First-principles data

r2SCAN meta-GGA run on monoclinic Br4MoRb (space group P21/c), temperature: 300 (remark: without scattering by spins) finished: lattice thermal conductivity in its best direction at 300 K by the Boltzmann equation in r2SCAN = 0.35 W/(m K), mean lattice thermal conductivity with one isotope of each element at 300 K by the Boltzmann equation in r2SCAN = 0.26 W/(m K), lattice thermal conductivity along a at 300 K by the Boltzmann equation in r2SCAN = 0.20 W/(m K), lattice thermal conductivity along b at 300 K by the Boltzmann equation in r2SCAN = 0.35 W/(m K), lattice thermal conductivity along c at 300 K by the Boltzmann equation in r2SCAN = 0.18 W/(m K)
r2SCAN+rVV10 run on rhombohedral Be2PoTe (space group R3m), temperature: 300 finished: lattice thermal conductivity in its best direction at 300 K by the Boltzmann equation in r2SCAN = 48.94 W/(m K), mean lattice thermal conductivity with one isotope of each element at 300 K by the Boltzmann equation in r2SCAN = 54.04 W/(m K), share of the heat-carrying phonons' scattering that is by four-phonon collisions at 300 K by the Boltzmann equation in r2SCAN = 9.6 %, free path beyond which half of the heat is carried at 300 K by the Boltzmann equation in r2SCAN = 138.5 nm, lattice thermal conductivity along a at 300 K by the Boltzmann equation in r2SCAN = 48.94 W/(m K), lattice thermal conductivity along b at 300 K by the Boltzmann equation in r2SCAN = 48.94 W/(m K)
r2SCAN+rVV10 run on orthorhombic As2PtSr2 (space group Cmc21), temperature: 300 finished: lattice thermal conductivity in its best direction at 300 K by the Boltzmann equation in r2SCAN = 4.94 W/(m K), mean lattice thermal conductivity with one isotope of each element at 300 K by the Boltzmann equation in r2SCAN = 3.00 W/(m K), share of the heat-carrying phonons' scattering that is by four-phonon collisions at 300 K by the Boltzmann equation in r2SCAN = 5.6 %, free path beyond which half of the heat is carried at 300 K by the Boltzmann equation in r2SCAN = 24.2 nm, lattice thermal conductivity along a at 300 K by the Boltzmann equation in r2SCAN = 4.94 W/(m K), lattice thermal conductivity along b at 300 K by the Boltzmann equation in r2SCAN = 2.28 W/(m K)
r2SCAN meta-GGA run on trigonal Ga3HN3Na (space group P3m1), temperature: 300 finished: lattice thermal conductivity in its best direction at 300 K by the Boltzmann equation in r2SCAN = 45.06 W/(m K), mean lattice thermal conductivity with one isotope of each element at 300 K by the Boltzmann equation in r2SCAN = 32.53 W/(m K), share of the heat-carrying phonons' scattering that is by four-phonon collisions at 300 K by the Boltzmann equation in r2SCAN = 9.6 %, free path beyond which half of the heat is carried at 300 K by the Boltzmann equation in r2SCAN = 57.2 nm, lattice thermal conductivity along a at 300 K by the Boltzmann equation in r2SCAN = 45.06 W/(m K), lattice thermal conductivity along b at 300 K by the Boltzmann equation in r2SCAN = 45.06 W/(m K)
r2SCAN meta-GGA run on trigonal DyF4Na (space group P3), temperature: 300 finished: lattice thermal conductivity in its best direction at 300 K by the Boltzmann equation in r2SCAN = 2.46 W/(m K), mean lattice thermal conductivity with one isotope of each element at 300 K by the Boltzmann equation in r2SCAN = 2.14 W/(m K), share of the heat-carrying phonons' scattering that is by four-phonon collisions at 300 K by the Boltzmann equation in r2SCAN = 7.0 %, free path beyond which half of the heat is carried at 300 K by the Boltzmann equation in r2SCAN = 24.8 nm, lattice thermal conductivity along a at 300 K by the Boltzmann equation in r2SCAN = 1.97 W/(m K), lattice thermal conductivity along b at 300 K by the Boltzmann equation in r2SCAN = 1.97 W/(m K)
r2SCAN meta-GGA run on Cu3Zn2AsO6 (space group R-3c), temperature: 300 finished: lattice thermal conductivity in its best direction at 300 K by the Boltzmann equation in r2SCAN = 8.52 W/(m K), mean lattice thermal conductivity with one isotope of each element at 300 K by the Boltzmann equation in r2SCAN = 8.26 W/(m K), share of the heat-carrying phonons' scattering that is by four-phonon collisions at 300 K by the Boltzmann equation in r2SCAN = 13.2 %, free path beyond which half of the heat is carried at 300 K by the Boltzmann equation in r2SCAN = 62.6 nm, lattice thermal conductivity along a at 300 K by the Boltzmann equation in r2SCAN = 8.52 W/(m K), lattice thermal conductivity along b at 300 K by the Boltzmann equation in r2SCAN = 8.52 W/(m K)
r2SCAN meta-GGA run on tetragonal Ba2Sb4Si (space group I-42d), temperature: 300 finished: lattice thermal conductivity in its best direction at 300 K by the Boltzmann equation in r2SCAN = 0.55 W/(m K), mean lattice thermal conductivity with one isotope of each element at 300 K by the Boltzmann equation in r2SCAN = 0.55 W/(m K), share of the heat-carrying phonons' scattering that is by four-phonon collisions at 300 K by the Boltzmann equation in r2SCAN = 9.4 %, free path beyond which half of the heat is carried at 300 K by the Boltzmann equation in r2SCAN = 13.5 nm, lattice thermal conductivity along a at 300 K by the Boltzmann equation in r2SCAN = 0.54 W/(m K), lattice thermal conductivity along b at 300 K by the Boltzmann equation in r2SCAN = 0.54 W/(m K)
r2SCAN+rVV10 run on monoclinic Cs2GeTe4Zn (space group C2/c), temperature: 300 finished: lattice thermal conductivity in its best direction at 300 K by the Boltzmann equation in r2SCAN = 0.37 W/(m K), mean lattice thermal conductivity with one isotope of each element at 300 K by the Boltzmann equation in r2SCAN = 0.31 W/(m K), share of the heat-carrying phonons' scattering that is by four-phonon collisions at 300 K by the Boltzmann equation in r2SCAN = 16.5 %, free path beyond which half of the heat is carried at 300 K by the Boltzmann equation in r2SCAN = 10.4 nm, lattice thermal conductivity along a at 300 K by the Boltzmann equation in r2SCAN = 0.37 W/(m K), lattice thermal conductivity along b at 300 K by the Boltzmann equation in r2SCAN = 0.35 W/(m K)